Calculations on the (110) L10 PdAu surface [P4/mmm, No. 123] (10.0 Å thick) with DFT-PBEsol yield a mean distance to the nearest neighbour of 2.796 Å, a distance between the film's outermost nuclei of 8.035 Å and a shortest distance between two atoms of 2.777 Å.